Computed values

Crystal  Space group  Method  Distance to the next valence band [eV]
Ag2SiS3  Cc  r²SCAN  0.07
C<sub>5</sub>H<sub>13</sub>N<sub>3</sub>O<sub>4</sub>S  P-1, triclinic  r2SCAN+rVV10  0.08